ordered Hf₀.₅Ti₀.₅Al₂ (space group F4̄3m), Ga at the Al position, 1 in 32 by SCAN+rVV10 → near-Fermi-level density of states (DOS, window half-width ≈ 0.4 eV) 0.378 states/eV per atom
InSbSe₂ (space group R3̄m) by PET-OMAD-S (machine-learned potential) → C44 33.28 GPa, Poisson's ratio (Voigt–Reuss–Hill average) 0.334, longitudinal sound velocity vl (polycrystalline) 3.407 km/s, S-wave velocity of the polycrystalline material 1.702 km/s, elastic Debye temperature θD 191.4 K
La2ZrScBiSb (space group Imm2) by HSE06 → volume 29.0 Å³/atom
HgCd₄S₃Te₂ (space group Cm), P at the Te position (site 1 of 2), 1 in 6 by r²SCAN+D4 → ΔE_sub 1.28 eV